{"formula": "reaction Si(CH3)(OC(CH3)(CHC(CH3)(O)))* → acac* + SiCH3* on Mo(110)", "case": "acac: acetylacetonate", "xc": "rev-vdW-DF2", "remark": "this method missed its lab check", "activation energy from the adsorbed reactant [eV]": 0.03}
{"formula": "reaction Ru(Me-amd)2(CO)2* → Ru(CH3NC(CH2)NCH3)(Me-amd)(CO)2* + H* on Ru(10-11)", "case": "Me-amd: N,N'-dimethylacetamidinate", "xc": "rev-vdW-DF2", "remark": "this method missed its lab check", "activation energy from the adsorbed reactant [eV]": 0.31, "apparent activation energy relative to the gas-phase reactant [eV]": -5.06}